DFT (r2SCAN) run on Cu-Mg-Al compound Cu6MgAl (P-6m2, no. 187) finished: density = 7.218 g/cc, mean distance to the closest neighbouring atom = 2.560 angstrom, cell parameter a = 5.200 angstrom, cell parameter along the c axis = 4.249 angstrom, average distance from the Mg site to its 12 nearest neighbors = 2.616 angstrom
DFT (r2SCAN) run on RbPBr6 (C2/m, no. 12), +3% biaxial strain in (001), no Poisson relaxation finished: min. optical phonon freq. at Γ (imag. as negative) = 23.19 cm⁻¹
DFT (LDA) run on Ba-Sr-Ca compound Ba2SrCa (Cmmm, no. 65) finished: electronic density of states near the Fermi level (within about 0.2 eV) = 1.117 states/eV per atom
B3LYP run on Ga3AsSb2 (Cmc2_1, no. 36) finished: calculated Eg^dir = 0.648 eV
MS-B86bl run on Hf-Mn-Au compound HfMnAu4 (P4/mmm, no. 123) finished: calculated energy gap = 0.00 eV
r²SCAN+D3(BJ) run on VN2S6 (R3), +1.5% biaxial strain in the (0001) plane finished: average volume per atom = 17.7 Å3/atom
BEEF-vdW run on Ti-Pd-Ag compound Ti2Pd3Ag (P4mm, no. 99) finished: average volume per atom = 16.3 Å3/atom
PBEsol+D3(BJ) run on Zn5S2Te3 (I-4m2, no. 119) finished: directionally averaged hole effective mass (harmonic mean) = 0.242 m0